{"compound": "ZrCl4 adsorbed on amorphous Si3N4 with 4.3 F and 4.3 NH per nm²", "system": "molecular adsorbate, areal density 0.86 nm⁻²", "method": "r2SCAN+rVV10", "remark": "one small patch, and a learned potential made the glass; the surface is metastable, as it has a lower form", "shortest bond from adsorbate Zr to surface N [Å]": 2.42, "shortest hydrogen bond (N-H···Cl, from the surface's H to the acceptor) [Å]": 2.39, "largest change in Zr-Cl bond length on adsorption [Å]": 0.050}